Calculations on ordered W0.75Mo0.25Se2 (Pmm2) with GFN1-xTB (tight binding) yield a calculated band-gap energy of 1.20 eV.